Q: What does TM give for tetragonal AgNbO4Rb2 in I-42m?
A: The harmonic mean of the directional hole effective masses is 1.955 m_0.